Computed values

1. triclinic C10H15Cl2N3Zn [P-1]: r2SCAN+rVV10 zinc electric field gradient (Vzz) 2.62 ×10²¹ V/m², Zn-site field-gradient asymmetry parameter 0.75, Zn quadrupolar coupling magnitude 7.74 MHz, Zn NQR frequency ν_NQR (highest line) 2.13 MHz